{"formula": "the reaction PH3* → PH2* + H* on Al/Ni-terminated NiAl(110)", "xc": "rev-vdW-DF2", "P-H distance in the transition state (breaking bond) [Å]": 1.93, "magnitude of the transition state's imaginary frequency (rigid slab) [cm-1]": 446, "net Bader charge on the adsorbate in the transition state [e]": -0.25, "zero-point correction to the forward barrier [eV]": -0.10}